Computed values

1. tetragonal P42/nmc ZrO2 with Sr substituting 6.25% of the cation sites and charge-compensating vacancies on 3.12% of the O sites, coherent with the (001) plane of the polar phase at -2% biaxial strain, in its own most stable orientation, one SQS supercell (Zr30Sr2O62): r2SCAN+rVV10 mean Bader net atomic charge on strontium 1.59 e, mean Bader net atomic charge on zirconium 2.69 e, mean Bader net atomic charge on oxygen -1.35 e